Calculated properties

[DFT-HSE06] FrScS2 (space group #194): formation energy = -1.80 eV/atom
[r²SCAN+rVV10] PtAlSi (space group #216): formation energy = -0.77 eV/atom
[vdW-DF-cx] VSi5C6 (space group #156) (remark: doubtful: it includes the strain energy of another functional's geometry): formation energy = -0.16 eV/atom
[MS1] Ba2SeS2 (space group #36): formation energy = -1.75 eV/atom
[DFT-HSE06] Cs2MgGeCl6 (space group #225): formation energy = -1.69 eV/atom
[DFT-r2SCAN] Sn4S3Te (space group #12): formation energy = -0.35 eV/atom
[DFT-PBEsol] SrAgAuGe2 (space group I-4m2): formation energy = -0.47 eV/atom
[PET-OMat-S (machine-learned potential)] NaAgHgSiSeTe3 (space group #1): formation energy = -0.30 eV/atom
[DFT-PBEsol] CdIn2GeSb3As (space group #8): formation energy = -0.02 eV/atom
[PET-OMat-S (machine-learned potential)] MgZn2CdTe4 (space group #6): formation energy = -0.56 eV/atom
[DFT-PBEsol] CsAg2Bi (space group #59): formation energy = -0.14 eV/atom
[DFT-r2SCAN] K2TaRuO6 (space group Fm-3m) (remark: not the ground state): formation energy = -2.17 eV/atom